Simulation summary

r²SCAN shifted to the HSE06 gap predicts that LiScC2O6 [R-3] has a refractive index in the long-wavelength limit of 1.72, an electronic dielectric constant of 2.96, an index of refraction at 589 nm of 1.74, a Δn (long-wavelength limit) of 0.199, a birefringence value (Δn) at λ = 589 nm of 0.209 and an Abbe number of 53.